First-principles data

| crystal | case | method | remark | result |
|---|---|---|---|---|
| interstitial O near the interface of Al2O3 on Al0.25Ga0.75N(0001) | 5.9 Å into the Al0.25Ga0.75N from interface 1, the Ga face, (0001), of Al0.25Ga0.75N against Al2O3, bonded to 1 Al + 3 Ga at charge +2, bonded to 1 Al + 2 Ga at charge -2 | HSE06 hybrid DFT | one site in one model; the defect moves or rebonds away from this site; this method missed its lab check | isotropic N-14 hyperfine coupling constant of the atom with the largest spin density, charge state +2 14.9 MHz |
| interstitial N near the interface of amorphous SiO2 on amorphous InGaZnO4 | 1.8 Å into the amorphous InGaZnO4 from interface 2, bonded to 1 Ga + 2 O at charge +3, bonded to 1 In + 1 O + 1 Si + 1 Zn at charge -1 | HSE06 hybrid DFT | one site in one model; this method missed its lab check | isotropic N-14 hyperfine coupling constant of the atom with the largest spin density, charge state 0 36.8 MHz |
| N at an O vacancy near the interface of amorphous Al2O3 with ZnO(11-20) | 0.5 Å into the amorphous Al2O3 from interface 1 | HSE06 hybrid DFT | one site in one model; this method missed its lab check | isotropic N-14 hyperfine coupling constant of the atom with the largest spin density, charge state +2 36.8 MHz |
| substitutional N on an O site with added H near the amorphous Al2O3/amorphous InGa3Zn2O8 interface | 2.5 Å into the amorphous InGa3Zn2O8 from interface 1 | HSE06 hybrid DFT | one site in one model; the passivant doesn't stay bonded at the defect; this method missed its lab check | isotropic N-14 hyperfine coupling constant of the atom with the largest spin density, charge state +4 30.0 MHz |
| Ga vacancy holding 2 added H near the Al2O3-on-GaN(0001) interface | 0.8 Å into the GaN from interface 1, the Ga face, (0001), of GaN against Al2O3 | HSE06 hybrid DFT | one site in one model; this method missed its lab check | isotropic N-14 hyperfine coupling constant of the atom with the largest spin density, charge state +4 22.8 MHz |
| a Ga dangling bond (backed by three N) with added NH2 near the interface of SiO2 on the polar faces of GaN | 0.7 Å into the GaN from interface 1, the Ga face, (0001), of GaN against SiO2 | HSE06 hybrid DFT | one site in one model; its depth differs with its charge; this method missed its lab check | isotropic N-14 hyperfine coupling constant of the atom with the largest spin density, charge state +1 41.3 MHz |
| an N dangling bond (backed by two Si and one Ga) with O in place of the N near the interface of Si3N4 on the polar faces of GaN | 1.4 Å into the amorphous Si3N4 from interface 1, the Ga face, (0001), of GaN against Si3N4 | HSE06 hybrid DFT | one site in one model; the defect moves or rebonds away from this site; this method missed its lab check | isotropic N-14 hyperfine coupling constant of the atom with the largest spin density, charge state +1 30.8 MHz |
| Ga vacancy holding 2 added H near the Al2SiO5-on-GaN(0001) interface | 3.5 Å into the GaN from interface 1, the Ga face, (0001), of GaN against Al2SiO5 | HSE06 hybrid DFT | one site in one model; this method missed its lab check | isotropic N-14 hyperfine coupling constant of the atom with the largest spin density, charge state +2 22.1 MHz |
| V_Ga near the interface of Si3N4 on the polar faces of Al0.25Ga0.75N | 0.7 Å into the Al0.25Ga0.75N from interface 1, the metal face, (0001), of Al0.25Ga0.75N against Si3N4, at a site bonded to 4 N | HSE06 hybrid DFT | one site in one model; this method missed its lab check | isotropic N-14 hyperfine coupling constant of the atom with the largest spin density, charge state +4 28.9 MHz |
| a Ga vacancy near the interface of pseudomorphic Al0.5Ga0.5N on GaN(0001) | 4.2 Å into the GaN from interface 2, the N face, (000-1), of GaN against Al0.5Ga0.5N, at a site bonded to 4 N | HSE06 hybrid DFT | one site in one model; the defect moves or rebonds away from this site; this method missed its lab check | isotropic N-14 hyperfine coupling constant of the atom with the largest spin density, charge state +2 66.3 MHz |